| Crystal | Case | Method | Remark | E(0/-2) − E<sub>V</sub> in terms of the 4H-SiC valence band edge [eV] |
|---|---|---|---|---|
| interstitial oxygen close to the interface of SiO<sub>2</sub> with the (11-20) face of 4H-SiC | 7.4 Å into the 4H-SiC from interface 2, bonded to 1 C + 1 Si at charge 0, bonded to 4 Si at charge -2 | r2SCAN | one site in one model; the same calculation in HSE06 missed its lab check | 2.14 |